DFT results

crystal & system & method & remark & result \\
\hline
gaseous InCl2(AsH3) & name: (arsine)dichloroindium & ωB97M-V//ωB97X-D3(BJ) & - & change in cation energy upon geometry optimization from the neutral structure -1.16 eV; ΔE for anion relaxation from the neutral equilibrium structure -0.93 eV \\
slab model of the tetragonal Hf0.5Zr0.5O2 (112) surface (P42/nmc, free-standing, 8 cation layers) & indexed on a 3.6 × 3.6 × 5.2 Å cell, Hf and Zr in alternate planes, with 1 × (O replaced by NH) on each face per 37 Å² cell & one-shot HSE06 on r²SCAN+rVV10 orbitals and geometries & not checked against measurements; it may have no barrier to the lower form; sensitive to the arrangement of H; only metastable; the k-mesh can miss a band edge & bulk-referenced EA on the higher-vacuum-level side of the slab 1.91 eV; E_vac − E_CBM(bulk) at the face with the lower vacuum level 1.21 eV \\
Si(111) with one H on each top Si atom & etch step (*Si)GeHCl2 → *SiCl + GeHCl(g) (GeHCl leaving), 1.15 nm² cell & ωB97M-V//r²SCAN+rVV10 & r2SCAN+rVV10 missed its lab check on desorption & reaction energy including product desorption 1.27 eV; energy of the desorbed gaseous product relative to its adsorbed state 0.43 eV \\
step SiCl* + H* → HCl* + Si* on the (111) facet of Cu & - & harmonic transition-state theory on optB88-vdW//rev-vdW-DF2 & the same calculation in rev-vdW-DF2 missed its lab check on barriers; only an estimate, as no saddle converged & log10 of the forward rate coefficient in s⁻¹ per surface site at 200 °C, for unit coverages of the reactants -1.8; log10 of the forward rate coefficient in s⁻¹ per surface site at 300 °C, for unit coverages of the reactants 0.8; log10 of the forward rate coefficient in s⁻¹ per surface site at 400 °C, for unit coverages of the reactants 2.7; log10 of the site-normalized backward rate constant in s⁻¹ at unit coverages, 300 °C 10.7 \\